Calculated properties

Formula  Space group  System  Method  Remark  Defect formation energy [eV]
Nb14ZnSn  P4/mmm  neutral Nb vacancy (site 5 of 5), 32-atom cell, from the pure elements  HSE06  doubtful: it includes the strain energy of another functional's geometry  2.70
VTaNbC$_{3}$  P3m1  neutral Vac$_\text{Ta}$ defect (site 2 of 2), 48-atom supercell, referenced to the pure elements  PBEsol  -  4.48
ordered Hf$_{0.5}$Zr$_{0.25}$Ti$_{0.25}$Te$_{2}$  -  neutral V$_\text{Hf}$ defect in a sheet, 36-atom supercell, referenced to the pure elements  HSE06  doubtful: it includes the strain energy of another functional's geometry  5.47
Ti$_{2}$Ru  Cmcm  neutral V$_\text{Ru}$ defect, 36-atom supercell, Ti-rich conditions  PBEsol  -  1.61
Ca$_{2}$PtAuN  P4/mmm  neutral Pt$_\text{Au}$ defect, 30-atom supercell, referenced to the pure elements  r²SCAN  -  -0.03
AlBr$_{4}$  P-1  neutral Li$_\text{i}$ defect, 30-atom supercell, referenced to the pure elements  r2SCAN+D3(BJ)  -  -2.13
IrCu2Al3  P4/mmm  neutral Al-on-Cu antisite, 24-atom cell, from the pure elements  BLYP  doubtful: it includes the strain energy of another functional's geometry  1.41
ordered PtS$_{0.25}$Se$_{1.75}$  P3m1  neutral V$_\text{Se}$ defect (site 4 of 7), 36-atom supercell, referenced to the pure elements  MACE-MPA-0 (machine-learned potential)  doubtful: it includes the strain energy of another functional's geometry  1.40
Cs3K2AuAs2  R-3m  neutral Ar interstitial, 32-atom cell, from the pure elements  N12  -  1.56
SrPtGa  P-6m2  neutral V$_\text{Ga}$ defect, 24-atom supercell, referenced to the pure elements  SevenNet-0 (machine-learned potential)  -  1.56
Sr2TeBr2  R-3m  neutral Te-on-Br antisite, 35-atom cell, from the pure elements  BLYP+D3  doubtful: it includes the strain energy of another functional's geometry  3.30
In5GaP2Sb4  Cm  neutral In vacancy (site 1 of 5), 24-atom cell, from the pure elements  r²SCAN  -  2.81
Ag8Al3  C2/m  neutral Al-on-Ag antisite (site 3 of 4), 33-atom cell, Al-rich  PBEsol  -  -0.13
LiMnSb  P4/nmm  neutral Mn$_\text{Sb}$ defect, 24-atom supercell, referenced to the pure elements  r2SCAN+rVV10  -  4.39
ScCuZrSe$_{4}$  Imma  neutral V$_\text{Se}$ defect (next to 1 Cu, 2 Sc and 1 Zr), 28-atom supercell, referenced to the pure elements  r2SCAN+D3(BJ)  doubtful: it includes the strain energy of another functional's geometry  3.92
Sc$_{4}$PdGa$_{3}$  P4/mmm  neutral V$_\text{Sc}$ defect (14-fold site), 32-atom supercell, referenced to the pure elements  HSE06  doubtful: it includes the strain energy of another functional's geometry  1.95
Sr$_{3}$BiO$_{6}$  R-3  neutral Sr$_\text{Bi}$ defect (site 2 of 2), 40-atom supercell, referenced to the pure elements  r2SCAN+rVV10+SOC  -  2.70
HfZrAg  P4/nmm  neutral V$_\text{Hf}$ defect, 24-atom supercell, referenced to the pure elements  PBEsol  -  2.70
ordered Ta$_{1.5}$Nb$_{0.5}$Mo  P4/mmm  neutral Nb$_\text{Ta}$ defect (8-fold site), 24-atom supercell, referenced to the pure elements  HSE06  doubtful: it includes the strain energy of another functional's geometry  0.15
Ti$_{3}$VTe$_{6}$  R-3  neutral vanadium-on-Ti antisite defect (6-fold site), 30-atom supercell, referenced to the pure elements  r²SCAN  -  0.71
In$_{2}$NP  Pmm2  neutral V$_\text{In}$ defect (next to 4 P), 24-atom supercell, referenced to the pure elements  PET-OMat-S (machine-learned potential)  -  1.79
In$_{4}$NP$_{3}$  Pmm2  neutral P$_\text{N}$ defect, 32-atom supercell, referenced to the pure elements  r2SCAN+SOC  -  -1.08
Ta2WMoN4  P2/m  neutral Ta vacancy (site 2 of 2), 32-atom cell, from the pure elements  LDA  doubtful: it includes the strain energy of another functional's geometry  3.00
Ti3GeO8  P2  neutral Ge-on-Ti antisite (site 1 of 3), 24-atom cell, from the pure elements  r²SCAN  -  4.73
Sr$_{2}$Ag$_{3}$AlSn$_{4}$  P-4m2  neutral V$_\text{Ag}$ defect (5-fold site), 30-atom supercell, referenced to the pure elements  PET-MAD-S 1.6 (machine-learned potential)  -  0.32
La$_{2}$AsTe  R-3m  neutral H$_\text{i}$ defect, 28-atom supercell, referenced to the pure elements  HSE06  doubtful: it includes the strain energy of another functional's geometry  -0.06
Ta$_{5}$Si$_{3}$N  P6$_{3}$/mcm  neutral V$_\text{Ta}$ defect (17-fold site), 36-atom supercell, referenced to the pure elements  r²SCAN  -  2.28
Sr$_{3}$Pd$_{7}$Al$_{2}$  C2/m  neutral Al$_\text{Sr}$ defect (16-fold site), 36-atom supercell, referenced to the pure elements  HSE06  doubtful: it includes the strain energy of another functional's geometry  1.04
CaSc$_{2}$Cu$_{9}$  C2/m  neutral Sc$_\text{Cu}$ defect (site 3 of 3), 36-atom supercell, referenced to the pure elements  r²SCAN  -  0.55
Zn$_{3}$GeSb$_{4}$  I-42m  neutral Zn$_\text{i}$ defect, 32-atom supercell, referenced to the pure elements  LDA  doubtful: it includes the strain energy of another functional's geometry  -0.21
ordered Sc$_{0.5}$In$_{0.5}$N  C2/c  neutral V$_\text{N}$ defect (next to 4 In and 2 Sc), 32-atom supercell, referenced to the pure elements  LDA  doubtful: it includes the strain energy of another functional's geometry  2.59
Sc$_{6}$GeAs$_{2}$Te$_{3}$  P-1  neutral Ge$_\text{Sc}$ defect (next to 2 As, 1 Ge and 3 Te), 36-atom supercell, referenced to the pure elements  r2SCAN+SOC  doubtful: it includes the strain energy of another functional's geometry  3.06